First-principles data

According to SevenNet-0 (machine-learned potential), tetragonal Co₂RuPtCu₄ in P4mm has an average volume per atom of 12.4 Å³/atom.
According to LDA, MgZnO2 in P-4m2 (+2.4% biaxial strain in the (100) plane) has an average volume per atom of 11.9 Å³/atom.
At the GGA-PBE level, tetragonal KLaBiTaO₆ in P4mm (remark: doubtful) shows an average volume per atom of 16.6 Å³/atom.
At the SCAN level, orthorhombic Ge₃Si₅ in Cmm2 shows an average volume per atom of 21.0 Å³/atom.